Calculated properties

1. InGaO3 (P1), mercury substituting for gallium (4-fold site), sublattice concentration 1/6: PBEsol net spin magnetic moment per cell 0.988 μB, maximum spin magnetic moment on a single atom 0.088 μB
2. SiGeO4 (P1), neutral Si vacancy (site 2 of 2), 24-atom cell: PBEsol net spin magnetic moment per cell 4 μB
3. hafnium germanate (C2/c), neutral germanium vacancy, 24 atoms per supercell: r²SCAN net spin magnetic moment per cell 4 μB, maximum spin magnetic moment on a single atom 0.692 μB
4. InGaAlN3 (P3m1), C substituting for N (next to 1 Ga and 3 In), 1 in 18: PBEsol (remark: doubtful: the moment doesn't fit the electron count, so bands are partly filled on this k-mesh) net spin magnetic moment per cell 0.750 μB, maximum spin magnetic moment on a single atom 0.224 μB
5. ordered GaP0.5As0.5 (Cm), neutral phosphorus vacancy, 36-atom supercell under -0.75% (11-20) biaxial strain ({110} of the parent cubic lattice): r2SCAN+rVV10 (remark: doubtful) net spin magnetic moment per cell 0.445 μB, maximum spin magnetic moment on a single atom 0.033 μB
6. ordered Cd0.25Mg0.75Se0.25Te0.75 (Pmm2), neutral magnesium vacancy (next to 4 Te), 32 atoms per supercell: PBE0 (remark: doubtful) net spin magnetic moment per cell 2 μB
7. hexagonal GdH3O3, neutral oxygen vacancy, 28 atoms per supercell: r²SCAN net spin magnetic moment per cell 28 μB, maximum spin magnetic moment on a single atom 6.765 μB
8. tin(IV) nitride (P31c), neutral tin vacancy (site 2 of 2), 28 atoms per supercell: PBE (remark: doubtful: the moment doesn't fit the electron count, so bands are partly filled on this k-mesh) net spin magnetic moment per cell 2.51 μB, maximum spin magnetic moment on a single atom 0.502 μB
9. ordered Mg0.25Zn0.75Cl2 (P1), sulfur substituting for chlorine (site 4 of 8), sublattice concentration 1/16: vdW-DF-C09 net spin magnetic moment per cell 1 μB, maximum spin magnetic moment on a single atom 0.777 μB
10. trigonal elemental selenium (P3_221), substitutional antimony, 1-in-27 doping, with +1.6% equibiaxial strain parallel to (0001): PBEsol (remark: doubtful) net spin magnetic moment per cell 0.147 μB, maximum spin magnetic moment on a single atom 0.022 μB
11. In6AsSb5 (P3m1), neutral indium vacancy (site 1 of 6), 36 atoms per supercell: r²SCAN (remark: doubtful: the moment doesn't fit the electron count, so bands are partly filled on this k-mesh) net spin magnetic moment per cell 1.222 μB, maximum spin magnetic moment on a single atom 0.120 μB
12. ordered Mo0.25W0.75S2 (Imm2), neutral tungsten vacancy (site 1 of 2), 24 atoms per supercell: PBE+D3(BJ) (remark: doubtful: the moment doesn't fit the electron count, so bands are partly filled on this k-mesh) net spin magnetic moment per cell 1.718 μB, maximum spin magnetic moment on a single atom 0.222 μB
13. ordered In0.4Al0.6As0.8Sb0.2 (R3m), neutral arsenic vacancy (site 3 of 4), 30 atoms per supercell: PBEsol (remark: doubtful: the moment doesn't fit the electron count, so bands are partly filled on this k-mesh) net spin magnetic moment per cell 0.616 μB, maximum spin magnetic moment on a single atom 0.060 μB
14. β-Si3N4 (P63/m), neutral N vacancy (site 2 of 2), 28-atom cell: PBE net spin magnetic moment per cell 0.999 μB, maximum spin magnetic moment on a single atom 0.103 μB
15. tsumoite (bismuth monotelluride), neutral bismuth vacancy (site 1 of 3), 36 atoms per supercell: PBE+D3(BJ) (remark: doubtful: the moment doesn't fit the electron count, so bands are partly filled on this k-mesh) net spin magnetic moment per cell 1.429 μB, maximum spin magnetic moment on a single atom 0.150 μB
16. MgZnO2 (P3m1), neutral Mg vacancy (site 3 of 3), 36-atom cell: vdW-DF net spin magnetic moment per cell 1.948 μB, maximum spin magnetic moment on a single atom 0.408 μB